Computed values

compound & case & functional & remark & result \\
\hline
hydroxylated α-Al2O3(0001), with 15.3 bridging OH per nm² & band of the symmetric Mo-Cl stretch of Cl bonded to Mo (mixed with the motion of the slab's own bonds; skeletal bend at Mo bonded to three Cl and two O; one mode per cell) at the reacting site after the step O-MoCl4* + H2O → O-MoCl3(OH)* + HCl (earlier: MoCl5 binds at O-H and loses Cl as HCl), 1.4 nm² cell & r²SCAN+rVV10 & such values missed their lab check in r2SCAN+rVV10; the product may have lower forms; less sure, as it couples to atoms that were held & vibrational frequency in the harmonic approximation 356 1/cm; ω_harm (D in place of H) 357 1/cm \\
hydroxylated hexagonal La2O3(0001), with 10.0 OH per nm² & band of the O-H stretch of OH bonded to Hf and La (one mode per cell) at the reacting site after the step O-H* + O-HfCl3* → (O)2HfCl2* + HCl (earlier: HfCl4 binds at O-H and loses Cl as HCl), 1.2 nm² cell & r²SCAN+rVV10 & such values missed their lab check in r2SCAN+rVV10; one of several forms of this termination; the product may have lower forms & vibrational frequency in the harmonic approximation 3804 1/cm; fundamental frequency in the Morse oscillator model 3618 1/cm; ω_harm (D in place of H) 2769 1/cm \\
α-cristobalite SiO2(101) with 4.9 single silanols per nm² & band of the antisymmetric Ti-O stretch of O bonded to C and Ti (mixed with the O-C stretch of CH3 bonded to O; one mode per cell) at the reacting site after the step Hf-O-H* + Ti(OMe)4 → Hf-O-Ti(OMe)3* + MeOH (earlier: HfCl4 binds at O-H and loses Cl as HCl, then H2O replaces the grafted group's Cl with OH, releasing HCl (three times)), 1.6 nm² cell & r²SCAN+rVV10 & such values missed their lab check in r2SCAN+rVV10; the product may have lower forms & vibrational frequency in the harmonic approximation 642 1/cm; ω_harm (D in place of H) 615 1/cm \\
sinoite (disilicon dinitride oxide) & Al dopant on a Si site paired with an Al dopant on a Si site, charge 0, C1 symmetry, local vibrational mode: the highest of 2, mainly a stretch of N-Al, in a phonon gap & HSE06 at r²SCAN's lattice & its lab check passed, but had no case like this & vibrational frequency in the harmonic approximation 776 1/cm \\